Calculated properties

the aqueous cleavage of the Si-C bond of Si(OSiH3)(OH)2-CH3 (a cluster model of a low-k organosilicate) by F⁻, 3 further explicit waters, etchant at 1 mol/L, associative path by DLPNO-CCSD(T)/CBS//B3LYP-D4 plus ωB97M-V/SMD solvation (remark: this method missed its lab check) -> ΔG‡ at 25 °C (maximum rise in G from the reactants or any prior minimum) 166.1 kJ/mol, log10(k_Eyring/s⁻¹) per bond at 25 °C with 1 mol/L etchant -16.3
SiH3 adsorbed on α-cristobalite SiO2(101) with 4.9 × 10¹⁴ single silanols per cm², not dissociated, surface concentration 0.61E14 cm-2 by RPBE-D3//r²SCAN+rVV10 (remark: the same calculation in r2SCAN+rVV10 missed its lab check) -> E_slab+ads − E_slab − E_ads,free -0.21 eV
a-In–Ga–Zn–O with cation ratio In:Ga:Zn = 1:3:6, Ga atom (bonded to 4 O and 1 H; to 4 O without the defect; 1.90 Å from the defect) at an O vacancy holding one H (charge -1; as H on metal; the missing O was bonded to 2 Ga and 2 Zn; nearest metals Ga at 1.3 Å, Zn at 1.8 Å, Zn at 2.0 Å, Zn at 3.1 Å and Ga at 3.6 Å) by DFT-r2SCAN (remark: not checked against measurements; a learned potential made the glass; metals trap two of the electrons, and in HSE06 such forms are almost never as stable as charge +1; includes a lasting rearrangement of the glass; without the cell's charged background, about 0.2 eV higher per unit of positive charge; with the core hole its sign may differ) -> initial-state ΔBE(Ga 1s) vs. the Ga mean in the defect-free film -0.34 eV, Ga 1s BE shift (initial state only, same atom, defective minus pristine) -0.05 eV
restructured bare (001) surface of monoclinic HfO2 following uptake of 11.4 HCl per nm², removal of one surface atom as HfCl4(g), A = 1.05 nm² per surface cell by HSE06//r²SCAN+rVV10 (remark: not checked against measurements; a rebuilt layer, which a real surface needn't reach; an upper bound) -> lowest removal energy found among the sites, with any ligands supplied by the surface 1.32 eV
e + TeO2F → O + TeOF+ + 2e (dissociative ionization, gas phase) by r²SCAN-D4//ωB97X-D3(BJ) (remark: not checked against measurements) -> thermochemical threshold at 0 K 12.13 eV
Al2O3 on GaN(0001), model's 2 O atoms bonded to two Al in the amorphous Al2O3 in a stack by PBEsol on HSE06 geometries (remark: atoms' shifts narrowly missed their lab check; one small model of the interface; the glass has partly ordered) -> mean O 1s chemical shift (initial state) from the average binding energy in the bulk-like region of the amorphous Al2O3 -0.81 eV, minimum O 1s binding energy shift without final-state screening, measured from the average line inside the amorphous Al2O3 -1.04 eV, maximum initial-state O 1s core-level shift relative to the mean line inside the amorphous Al2O3 -0.58 eV
Pt(CH3)* + O* -> Pt(CH2)* + OH* on Pt (111) by rev-vdW-DF2 (remark: this method missed its lab check) -> ΔE‡ from the separately adsorbed reactants 1.49 eV
diffusion of the interstitial O along the Σ3 (111)[1-10] symmetric tilt grain boundary in CsCl-type NiAl by DFT-r2SCAN (remark: not checked against measurements) -> segregation energy referenced to the identical defect in bulk NiAl (negative values favor segregation) -1.41 eV